Simulation summary

Within GGA-PBEsol, VHfS4 (I-4) (spins alternating (001) planes) (remark: doubtful: the average over energy may be far from the value at the Fermi level itself, and can even change the other way) is found to have a DOS near EF (about ±0.4 eV) of 0.522 states/eV per atom. ZrSnO4 (Pmmm) was studied in LAK, where its calculated bandgap energy equals 3.02 eV. Within MACE-MPA-0 (machine-learned potential), Ru₃Ge (P6₃/mmc) is found to have a C44 of 41.25 GPa, a ν_VRH of 0.399, an isotropic aggregate VP of 5.630 km s⁻¹, a S-wave velocity of the polycrystalline material of 2.305 km s⁻¹ and a θD from elastic constants of 321.9 K. Within HSE, NaLiSnF₆ (P312) (remark: doubtful: it includes the strain energy of another functional's geometry) is found to have a formation energy per atom of -2.81 eV per atom. Within SevenNet-0 (machine-learned potential), K₂ZrI₄Br₂ (I4/m) is found to have a formation energy per atom of -1.47 eV per atom. C₆H₁₁NO₂ (P-1) was studied in r2SCAN+D3(BJ)-ATM, where its conduction-band effective mass equals 2.39 mₑ. Within PET-OMat-S (machine-learned potential), FeTi₂Te₄ (C2/m) is found to have a lowest zone-center optical phonon frequency (negative if imaginary) of 58.36 cm^-1. dicobalt carbide (Pnnm) (+1.6% [001] uniaxial strain) was studied in r²SCAN, where its calculated bandgap energy equals 0.00 eV. Within GGA-PBEsol, Ir₅Ge (C2/m) is found to have a volume per atom of 14.1 Å³ per atom. Within HSEsol, Ga3Al4As6Sb (Imm2) is found to have a calculated minimum direct band gap of 1.464 eV. barium iron tantalate (P4/mmm) was studied in r2SCAN+SOC (remark: not the ground state), where its DOS near EF (about ±0.2 eV) equals 0.153 states/eV per atom, its largest single-site spin moment (m_max) equals 3.978 μB and its largest single-atom μ_orb (magnitude) equals 0.035 μB. lithium nitridoferrate(II) (Immm) was studied in SOGGA (remark: doubtful: this method may have relaxed the cell to another structure than the given one), where its net spin moment equals 0.19 Bohr magnetons per atom. Within GW (G0W0 from r2SCAN), a sheet of PbFI is found to have a calculated bandgap energy of 4.04 eV. LaScPd₂InGa (P2/m) was studied in GGA-PBEsol, where its volume per atom equals 20.5 Å³ per atom. Within WC, RbCrSe₂ (R-3m) is found to have a formation energy per atom of -0.79 eV per atom. Within HSE, RbMg₄Sb₃ (P4/mmm) (+0.5% [001] uniaxial strain) is found to have a calculated bandgap energy of 1.38 eV. Within r²SCAN, RbCoGaF₆ (P312) is found to have a volume per atom of 16.2 Å³ per atom. Within TASK, SiSe2 (I-42d) (at 6 GPa) is found to have a conduction-band effective mass of 0.37 mₑ. CePt₄In (F-43m) (+1% isotropic strain within the (001) plane) was studied in HSE, where its DOS near EF (about ±0.2 eV) equals 0.548 states/eV per atom, its strain-induced change in total energy equals 2.715 meV/atom and its average in-plane stress (tensile positive) equals 2.294 GPa. PbHgSe₂ (P3m1) was studied in LC-ωPBE, where its calculated minimum direct band gap equals 5.119 eV. C₁₀H₂₄Cu₂N₄O₈ (P-1) (P = 4 GPa) was studied in HSE06+D3(BJ) (remark: not the ground state), where its calculated bandgap energy equals 3.38 eV. YMn₃Ga₉ (C2/m) was studied in GGA-PBEsol, where its DOS near EF (about ±0.4 eV) equals 0.633 states/eV per atom, its spin polarization P close to the Fermi level equals -12.84 % and its largest single-site spin moment (m_max) equals 1.762 μB. Ca₅S₄Se (C2/m) was studied in GGA-PBEsol, where its calculated minimum direct band gap equals 2.539 eV. Sr₂GeO₂Te₂ (C2/m) (P = 3 GPa) was studied in r²SCAN, where its hole effective mass (harmonic mean over directions) equals 0.360 mₑ.